{"compound": "PdNiLiSi", "space_group": "F-43m", "method": "r2SCAN", "volume [Å³/atom]": 11.7}
{"compound": "SnCoHf", "space_group": "F-43m", "method": "r2SCAN", "ρ_calc [g/cc]": 10.40, "atomization energy per atom [eV atom⁻¹]": 5.14, "N(EF) [per eV per atom]": 1.04}